{"compound": "ordered Ca0.25Sr0.75", "space_group": "Pm-3m, no. 221", "method": "r2SCAN meta-GGA", "remark": "doubtful", "density of states N(E) averaged over approximately EF ± 0.2 eV [states/eV per atom]": 1.269, "mean magnitude of the group velocity on the Fermi surface [10⁵ m/s]": 3.205}
{"compound": "NbZrPb2O6", "space_group": "Fm-3m, no. 225", "method": "DFT (PBE)", "density of states N(E) averaged over approximately EF ± 0.2 eV [states/eV per atom]": 0.380}
{"compound": "In3AlN2As2", "space_group": "R3m", "method": "r2SCAN+rVV10", "density of states N(E) averaged over approximately EF ± 0.2 eV [states/eV per atom]": 0.081}
{"compound": "Ta2NbRu3", "space_group": "P4/mmm", "method": "PW91", "density of states N(E) averaged over approximately EF ± 0.2 eV [states/eV per atom]": 0.758}
{"compound": "WNbS2Se2", "space_group": "P3m1", "method": "r2SCAN+rVV10", "density of states N(E) averaged over approximately EF ± 0.2 eV [states/eV per atom]": 0.444}
{"compound": "B2 LaMg", "space_group": "Pm-3m", "method": "r2SCAN meta-GGA", "density of states N(E) averaged over approximately EF ± 0.2 eV [states/eV per atom]": 1.034, "mean magnitude of the group velocity on the Fermi surface [10⁵ m/s]": 3.515}
{"compound": "MoSnSe2Te2", "space_group": "P-6m2, no. 187", "method": "DFT-LDA", "density of states N(E) averaged over approximately EF ± 0.2 eV [states/eV per atom]": 0.313}
{"compound": "ZnSnTe2", "space_group": "R-3m, no. 166", "method": "DFT (PBEsol)", "density of states N(E) averaged over approximately EF ± 0.2 eV [states/eV per atom]": 0.323, "mean magnitude of the group velocity on the Fermi surface [10⁵ m/s]": 7.919}
{"compound": "L12 Pb3La", "system": "biaxially strained by +1% in the (001) plane", "method": "r2SCAN+SOC", "density of states N(E) averaged over approximately EF ± 0.2 eV [states/eV per atom]": 0.666, "direction-averaged in-plane stress σip (positive for tension) [GPa]": 0.499}
{"compound": "Nb2CTi", "space_group": "R-3m, no. 166", "method": "LAK", "density of states N(E) averaged over approximately EF ± 0.2 eV [states/eV per atom]": 0.826, "mean magnitude of the group velocity on the Fermi surface [10⁵ m/s]": 3.524}
{"compound": "TiBiO3", "space_group": "R3m, no. 160", "method": "rSCAN", "density of states N(E) averaged over approximately EF ± 0.2 eV [states/eV per atom]": 0.672}
{"compound": "W2NbTa2C5", "space_group": "C2/m, no. 12", "method": "WC", "density of states N(E) averaged over approximately EF ± 0.2 eV [states/eV per atom]": 0.406}